Simulation summary

With GGA-PBEsol, we obtain for the Mn-Ni-Zn compound MnNiZn6 (space group I4/mmm, tetragonal) (at 6 GPa) an electronic density of states near the Fermi level (within about 0.4 eV) of 0.382 states/eV per atom and a maximum spin magnetic moment on a single atom of 2.338 μ_B.
Calculations on ordered Sr0.25Ca0.75HfSb2 (space group R-3m, rhombohedral) (at 6 GPa) with HSE06 hybrid DFT yield an electronic density of states near the Fermi level (within about 0.4 eV) of 0.165 states/eV per atom.
With r2SCAN meta-GGA, we obtain for Ga3In3PSb5 (space group Pmm2, orthorhombic) ((001) biaxial strain, ε = -1.2%) an electronic density of states near the Fermi level (within about 0.4 eV) of 0.370 states/eV per atom and an avg. in-plane stress (+ = tension) of 1.180 GPa.
With WC, we obtain for TiAlTa2O8 (titanium aluminum tantalum oxide) (space group P2, monoclinic) an electronic density of states near the Fermi level (within about 0.4 eV) of 0.323 states/eV per atom, a spin polarization P close to the Fermi level of 54.08 % and a maximum spin magnetic moment on a single atom of 0.547 μ_B.